## LuCrO₃ (space group Pnma, orthorhombic)
r2SCAN+U results
shear modulus G: 108 GPa
Young's modulus of elasticity: 278 GPa
transverse contraction ratio: 0.28
calculated density: 8.58 g/cm^3
bulk modulus −V(∂P/∂V): 212 GPa
universal anisotropy: 0.12

## CrRhIr₆ (space group P4/mmm, tetragonal)
DFT-r2SCAN results
worst-axis ρ0λ: 12.3 ×10⁻¹⁶ Ω m²